PET-OMat-S (machine-learned potential) predicts that tetragonal Cu2Ni2RhTi (space group P-4m2, tetragonal) (2 + 2 superlattice) has a Voigt–Reuss–Hill shear modulus of 80.02 GPa, a Young's modulus (Voigt–Reuss–Hill average) of 209.4 GPa, a Hill-averaged Poisson ratio of 0.308, a polycrystalline longitudinal elastic wave velocity v_l of 5.725 km/s, a speed of sound (shear waves, polycrystal) of 3.013 km/s and a Debye temperature derived from elastic moduli of 433.2 K.

PBEsol predicts that tetragonal Se4SnZr (space group I-4, tetragonal) has a stiffness matrix element C44 of 9.42 GPa, a Hill-averaged Poisson ratio of 0.298, a polycrystalline longitudinal elastic wave velocity v_l of 2.153 km/s, a speed of sound (shear waves, polycrystal) of 1.156 km/s and a Debye temperature derived from elastic moduli of 123.1 K.

r²SCAN+rVV10 predicts that a 2D sheet of GeNi3Te2 (two layers, parallel, Te over Te) has a work function φ of 4.39 eV.

DD-PBE0 gives CsRbAg2Cd2Se4 (space group P-4m2) (1 + 1 superlattice) a calculated band gap of 1.62 eV.

PBEsol gives LaAg2AlIn (space group I4mm) (1 + 1 superlattice) a calculated band gap of 0.00 eV.

PET-MAD-S 1.6 (machine-learned potential) gives tetragonal Ge2Nb2Ta (space group P4/mbm, tetragonal) a volume per atom of 16.6 Å³ per atom.

BEEF-vdW predicts that tetragonal Co2GeHfSi (space group I4mm, tetragonal) (1 + 1 superlattice) has a calculated band gap of 0.00 eV.

PET-OMAD-S (machine-learned potential) predicts that orthorhombic ordered MgCd2Al0.5Ga0.5 (space group Amm2, orthorhombic) (1 + 1 superlattice) has an incompressibility of 53 GPa.

r²SCAN50 predicts that monoclinic Li2S3Si (space group Cc, monoclinic) has a calculated band gap of 6.78 eV.

HSE06 gives orthorhombic ordered RbCuS0.5Se0.5 (space group Amm2, orthorhombic) a calculated band gap of 2.75 eV.

AM05 predicts that monoclinic BiSbTe2U2 (space group P2_1/m, monoclinic) (2 + 2 superlattice) has a N(E) within ~0.4 eV of E_F of 2.318 states/eV per atom, a spin polarization near the Fermi level of 86.01 % and a maximum site-projected spin moment of 2.419 μB.

r2SCAN gives orthorhombic HfLuMnNi2 (space group Pmmn, orthorhombic) (2 + 2 superlattice) a crystal density of 10.51 g cm⁻³, an average nearest-neighbor distance of 2.521 angstrom, an a-axis lattice constant of 5.249 angstrom, a b of 7.735 angstrom, a lattice parameter c of 8.184 angstrom and an avg. distance from Hf to its 15 NNs of 3.029 angstrom.

PBEsol predicts that orthorhombic Co3PdPt (space group Imm2, orthorhombic) has a volume per atom of 12.4 Å³ per atom.

PBEsol predicts that Zr2CuP2 (space group P63/mmc) has a stiffness matrix element C33 of 190.2 GPa, a stiffness matrix element C44 of 102.9 GPa, a frequency of the highest optical mode at Γ in the computed cell of 414.1 cm-1, a Hill-averaged Poisson ratio of 0.288, a polycrystalline longitudinal elastic wave velocity v_l of 6.372 km/s and a speed of sound (shear waves, polycrystal) of 3.477 km/s.

HSE06 gives orthorhombic ordered AlSb0.5As0.5 (space group Cmmm, orthorhombic) (1 + 1 superlattice) an E_f of -0.37 eV atom⁻¹.

LDA predicts that CoRhIn4 (space group Pmmm) (1 + 1 superlattice) (remark: doubtful: it includes the strain energy of another functional's geometry) has an E_f of -0.19 eV atom⁻¹.

PBEsol predicts that Zn4S2TeSe (space group I-4) (1 + 1 superlattice) has a hole conductivity effective mass (directional harmonic mean) of 0.305 m_0.

r2SCAN gives tetragonal AgS2Sc (space group I-42d, tetragonal) (remark: doubtful) a hole conductivity effective mass (directional harmonic mean) of 1.398 m_0.

PET-OMat-S (machine-learned potential) gives HfCoPdIn (space group P4/nmm) a Voigt–Reuss–Hill shear modulus of 44.46 GPa, a Young's modulus (Voigt–Reuss–Hill average) of 121.0 GPa, a stiffness matrix element C11 of 213.3 GPa, a stiffness matrix element C12 of 76.94 GPa, a stiffness matrix element C13 of 141.8 GPa and a stiffness matrix element C33 of 169.1 GPa.

PBEsol predicts that tetragonal GePt2SiSr (space group P4/nmm, tetragonal) (remark: doubtful: the cells may differ in a second way, such as a distortion that only some of them made, so their differences needn't come from the stated change) has a N(E) within ~0.4 eV of E_F of 0.480 states/eV per atom.

r2SCAN predicts that monoclinic AgCaCuSb2Sr3 (space group Pm, monoclinic) (2 + 2 superlattice) (remark: doubtful) has a hole conductivity effective mass (directional harmonic mean) of 0.081 m_0.

HSE06 gives tetragonal Al4GdIn2Y (space group P4/mmm, tetragonal) (1 + 1 superlattice) a N(E) within ~0.4 eV of E_F of 0.322 states/eV per atom, a spin polarization near the Fermi level of -5.15 % and a maximum site-projected spin moment of 7.162 μB.

LAK gives Hf2TeSe (space group Pmc21) a N(E) within ~0.4 eV of E_F of 0.308 states/eV per atom.

vdW-DF-C09 gives tetragonal Li2O2Sr (space group I4_1/amd, tetragonal) an effective mass of electrons of 0.42 m_0.